First-principles data

When Pr2Al2Ge (praseodymium aluminum germanide) (Cmcm) is calculated with r²SCAN, the density ρ is 5.47 g/cm^3, the energy relative to competing phases is 1 meV per atom and the total density of states (TDOS) at EF is 0.38 per eV per atom.
When Sm2PtO4 (samarium platinum oxide) (Cmce) is calculated with r²SCAN, the density ρ is 9.43 g/cm^3 and the energy relative to competing phases is 21 meV per atom.
We ran r²SCAN on Y8ReSi7O28 (P1) and found that its density ρ is 4.44 g/cm^3, its energy relative to competing phases is 66 meV per atom and its atomisation energy per atom is 6.81 eV/atom.
We ran r²SCAN on NbW2MoB4 (Amm2) and found that its density ρ is 11.78 g/cm^3, its energy relative to competing phases is 6 meV per atom, its atomisation energy per atom is 7.12 eV/atom and its total density of states (TDOS) at EF is 0.34 per eV per atom.
When Y2O2Se (P-3m1) is calculated with r²SCAN+rVV10, the density ρ is 5.59 g/cm^3, the energy relative to competing phases is -94 meV per atom and the atomisation energy per atom is 6.87 eV/atom.
When Pd17Se15 (Pm-3m) is calculated with r²SCAN, the density ρ is 8.13 g/cm^3, the energy relative to competing phases is -5 meV per atom, the atomisation energy per atom is 3.74 eV/atom and the total density of states (TDOS) at EF is 0.43 per eV per atom. Measurements on it find a density of 8.3 g/cm³ (palladseite, measured specific gravity, synthetic).
When SrRu2P2 (strontium ruthenium phosphide) (I4/mmm) is calculated with r²SCAN, the density ρ is 6.36 g/cm^3, the energy relative to competing phases is -222 meV per atom, the atomisation energy per atom is 5.28 eV/atom and the total density of states (TDOS) at EF is 0.31 per eV per atom.
When IrAl31Sb8As24 (Cm) (spin-paired calculation) is calculated with r²SCAN+rVV10, the density ρ is 4.08 g/cm^3 and the atomisation energy per atom is 3.87 eV/atom.
When Ba8Zn7Tc(CO3)8F16 (P-6) is calculated with r²SCAN, the density ρ is 4.99 g/cm^3 and the atomisation energy per atom is 5.26 eV/atom.
We ran HSE on La17YSc6O36 (lanthanum yttrium scandium oxide) (P1) and found that its density ρ is 5.61 g/cm^3 and its energy relative to competing phases is 35 meV per atom.
We ran r²SCAN+rVV10 on CsAg2AuTe2 (cesium silver gold telluride) (C2/m) and found that its density ρ is 7.47 g/cm^3, its energy relative to competing phases is 34 meV per atom and its atomisation energy per atom is 3.08 eV/atom.
When NiAs-type TiSe (P63/mmc) is calculated with r²SCAN, the density ρ is 5.83 g/cm^3, the energy relative to competing phases is 32 meV per atom, the atomisation energy per atom is 4.85 eV/atom and the total density of states (TDOS) at EF is 0.56 per eV per atom.
When Nb4ON3 (I4/mmm) is calculated with r²SCAN, the density ρ is 8.24 g/cm^3, the atomisation energy per atom is 6.56 eV/atom and the total density of states (TDOS) at EF is 0.477 per eV per atom.
We ran r²SCAN+rVV10 on Mn2NbS6 (manganese niobium sulfide) (R-3) and found that its density ρ is 3.93 g/cm^3, its energy relative to competing phases is 74 meV per atom, its atomisation energy per atom is 4.45 eV/atom and its total density of states (TDOS) at EF is 0.35 per eV per atom.
We ran r²SCAN on PaMnSi (Pnma) and found that its density ρ is 9.65 g/cm^3, its energy relative to competing phases is -14 meV per atom, its atomisation energy per atom is 5.22 eV/atom and its total density of states (TDOS) at EF is 0.82 per eV per atom.
When Hf(CN2)2 (Pbcn) is calculated with r²SCAN+rVV10, the density ρ is 4.10 g/cm^3, the energy relative to competing phases is 46 meV per atom and the atomisation energy per atom is 6.54 eV/atom.
When PrIr2Si (praseodymium iridium silicide) (I41/amd) is calculated with r²SCAN, the density ρ is 12.29 g/cm^3, the energy relative to competing phases is -72 meV per atom and the total density of states (TDOS) at EF is 0.29 per eV per atom.
When TiCrAs (titanium chromium arsenide) (P-62m) is calculated with GGA-PBEsol, the density ρ is 7.11 g/cm^3, the energy relative to competing phases is -2 meV per atom and the total density of states (TDOS) at EF is 0.56 per eV per atom.
When 1T-ZrS2 is calculated with optB86b-vdW, the density ρ is 3.83 g/cm^3 and the energy relative to competing phases is -40 meV per atom. Measurements on it find a density of 3.87 g/cm³ (C6 (CdI2 type), 298 K).
We ran r²SCAN on PrEu (P-6m2) and found that its density ρ is 6.36 g/cm^3, its energy relative to competing phases is 13 meV per atom and its total density of states (TDOS) at EF is 1.34 per eV per atom.
When CaSnSe2 (P4/mmm) is calculated with r²SCAN, the density ρ is 4.90 g/cm^3, the energy relative to competing phases is 24 meV per atom, the atomisation energy per atom is 3.96 eV/atom and the total density of states (TDOS) at EF is 0.00 per eV per atom.
We ran r²SCAN on Mg6VO8 (magnesium vanadium oxide) (Fm-3m) and found that its density ρ is 3.64 g/cm^3, its energy relative to competing phases is 27 meV per atom and its atomisation energy per atom is 5.40 eV/atom.
We ran r²SCAN on YBiO3 (yttrium bismuth oxide) (Cc) and found that its density ρ is 6.99 g/cm^3 and its atomisation energy per atom is 5.53 eV/atom.
When intermetallic La4Pd3Cu (Pmm2) is calculated with LDA, the density ρ is 8.23 g/cm^3, the energy relative to competing phases is 13 meV per atom and the total density of states (TDOS) at EF is 0.89 per eV per atom.